First-principles data

crystal  symmetry  case  theory  remark  result
silicon (Si)  -  C–Sb complex (C_i–Sb_Si), charge 0, Cs symmetry, local vibrational mode: the 2nd highest of 3, mainly a stretch of Si-C  HSE06 at r2SCAN's lattice  -  harmonic wavenumber (64-site cell, one k-point) 891 cm-1
monoclinic IGZO (InGaZnO4)  P2/m, no. 10  O–Al complex (O_i–Al_Zn), Ga and Zn ordered in rows, charge -1, C1 symmetry, local vibrational mode: the 2nd highest of 5 found about its light atoms  PBEsol at r2SCAN's lattice  its lab check passed, but had no case like this; further local modes may be missing  harmonic wavenumber (84-site cell, one k-point) 893 cm-1